DFT results

With r²SCAN+rVV10, we obtain for B-doped wurtzite AlN with B on 16.7% of cation sites (stress-free, one Al$_{40}$B$_8$N$_{48}$ SQS, homogeneous ferroelectric reversal along the path through the layered-hexagonal nonpolar reference) (remark: not checked against measurements) a ΔE$_{sw}$ (switching barrier) of 299.6 meV per formula unit and a relative energy of the reversed state (initial state = 0, dopants not redistributed) of 1.4 meV per formula unit.